r2SCAN gives SrLaZnRuO6 (100) (P2_1) a surface energy of 1.2 J/m2.
r2SCAN predicts that In2Ga3P3S3 (100) (Pmm2) has a surface energy of 0.7 J/m2.